DFT results

GGA-PBE run on rhombohedral BiFeO3, substitutional manganese impurity at the iron site, sublattice concentration 1/6 finished: total spin moment per cell = 0.996 μB, maximum site-projected spin moment = 3.716 μB